First-principles data

1. tetragonal TiPbO₃, Pt_{Ti}: r2SCAN with HSE06 band edges + a polaron self-interaction correction (remark: spin-orbit coupling matters here, and is left out; less sure for a partly filled d or f shell; the host's gap is unsure) transition level above valence band (+1/0) 0.43 eV, transition level below conduction band (+1/0) 2.62 eV
2. beta-Si₃N₄, Hᵢ–Vac_{Si}, total magnetic moment 1 μB for q = 0 and 0 μB for q = -1: DFT (r2SCAN) (remark: from an extrapolated curve; such values missed their lab check) relaxation energy (charge 0, from the geometry of charge -1) 0.56 eV, Huang Rhys factor (charge 0, from the geometry of charge -1) 7.4
3. bare rutile TiO2(110), ordered monolayer of the thiol C10H5F17S (R-SH → RS* + H*, R = 1H,1H,2H,2H-perfluorodecyl, H* on a surface anion): optB88-vdW on rev-vdW-DF2 geometries (remark: not checked against measurements; sensitive to the slab's thickness; a small difference, which magnifies errors; at one density or more, protons moved, so the layer isn't quite the equation's product) reaction energy per added molecule (on going from 2.61 to 3.49 per nm², negative if favourable) -2.2 eV
4. slab of GaN with Si₃N₄-covered polar faces, N dangling bond (backed by three Ga) (charge 0; spin moment 1 μB; 1.0 Å into the GaN from the interface at the N face (000-1) of GaN; nearest its centre are N at 0.0 Å, Ga at 1.9 Å and Ga at 1.9 Å) in a stack: PBEsol on HSE06 geometries (remark: atoms' shifts narrowly missed their lab check; one small model of the interface) initial-state N 1s binding-energy shift caused by the defect (one atom 0.0 Å from the defect's centre) -0.06 eV, initial-state Ga 2p binding-energy shift caused by the defect (mean over 3 atoms 1.9 Å from the defect's centre) -0.18 eV, initial-state N 1s binding-energy shift caused by the defect (mean over 3 atoms 3.0 Å from the defect's centre) -0.06 eV, initial-state Ga 2p binding-energy shift caused by the defect (one atom 3.0 Å from the defect's centre) -0.07 eV, initial-state N 1s binding-energy shift caused by the defect (mean over 5 atoms 3.2 Å from the defect's centre, the lower in value of 2 sorts there) -0.05 eV, initial-state N 1s binding-energy shift caused by the defect (one atom 3.2 Å from the defect's centre, the higher in value of 2 sorts there) 0.01 eV
5. Bi monomer on Pt(111): DFT (PBEsol) (remark: the same calculation in r2SCAN+rVV10 missed its lab check on metal adatoms) adsorption energy from the free atom (negative if bound) -4.790 eV
6. orthorhombic Ru₂Si (Pnma), freestanding 0.8-nm-thick (010)-oriented thin film, conduction along [100] at 300 K, 4 atomic planes thick: DFT (r2SCAN) (remark: not checked against measurements) ballistic conductance per width 3.18 G₀/nm, ballistic conductance per cross-sectional area 0.307 ×10¹⁵ S/m², ratio to the bulk's ballistic conductance per area 0.613, ratio to the bulk's conductivity (at the same constant relaxation time) 0.464
7. amorphous InZnO_x (In/Zn = 1/1), Zn atom (bonded to 4 O; 3.57 Å from the defect) at an O vacancy with one H 3.6 Å away (charge -1; as H on metal; the missing O was bonded to 1 In and 3 Zn; the metals nearest to the vacant site are In at 2.0 Å, Zn at 2.1 Å, In at 2.4 Å, In at 2.6 Å and Zn at 3.1 Å): LAK on r2SCAN geometries (remark: such values missed their lab check; a learned potential made the glass; it may ionize in a larger cell; metals trap two of the electrons, and in HSE06 such forms are almost never as stable as charge +1) quadrupole coupling C_Q of ⁶⁷Zn -18.6 MHz
8. luzonite AlGa₃As₄, Na_{Al}, ordered phase of the alloy: DD-RSH-CAM distance from the Na atom to its nearest neighbour, As (charge 0) 2.70 Å, displacement of the Na atom from the lattice site (charge 0) 0.46 Å, distance from the Na atom to its nearest neighbour, As (charge -1) 2.64 Å, displacement of the Na atom from the lattice site (charge -1) 0.43 Å, distance from the Na atom to its nearest neighbour, As (charge -2) 2.59 Å, displacement of the Na atom from the lattice site (charge -2) 0.02 Å
9. MgAl2O4 spinel (Fd-3m), K on Mg's site: DD-RSH-CAM (remark: the host's gap may be too wide; this method missed its lab check) transition level above valence band (+3/+2) 1.52 eV, transition level below conduction band (+3/+2) 7.72 eV, transition level above valence band (0/-1) 2.94 eV, transition level below conduction band (0/-1) 6.29 eV
10. amorphous GaZnO_x (Ga/Zn = 1/1), O atom (bonded to 2 Ga and 1 Zn; 2.82 Å from the defect) at an O vacancy holding one H (charge -1; as H on metal; the missing O was bonded to 2 Ga and 1 Zn; nearest metals Ga at 1.2 Å, Ga at 1.7 Å, Zn at 2.7 Å, Ga at 3.5 Å and Zn at 3.6 Å): HSE06 on r2SCAN geometries (remark: such values missed their lab check; a learned potential made the glass; metals trap two of the electrons) quadrupole coupling C_Q of ¹⁷O 5.43 MHz
11. the aqueous cleavage of the Hf-O bond of Hf(OH)2F-OHf(OH)3 (a cluster model of HfO2) by H3PO4, 3 further explicit waters, etchant at 1 mol/L, an alternative to the lowest path found, a path on which the metal first binds the new group: LC-ωPBE-D3(BJ)/SMD//B3LYP-D4 (remark: this method missed its lab check; the metal has fewer neighbors than in many solids, so may react far more easily than its film; the metal may hold too few waters; ωB97M-V's barriers on metals are below measured ones; forms with a further bridge, which can be much lower, were left out) Gibbs energy barrier at 25 °C (largest rise from the reactants or any minimum reached first) 51.9 kJ/mol
12. a rearranged form of fluorinated α-Al2O3(1-102), with terminal F and bridging F, after replacing 4.9 O per nm² by 2 F each, 1.22 nm² cell: rev-vdW-DF2//r2SCAN+rVV10 (remark: a rebuilt layer, which a real surface needn't reach) shift of the vacuum level from the unmodified surface (against the potential deep in the slab) 0.92 eV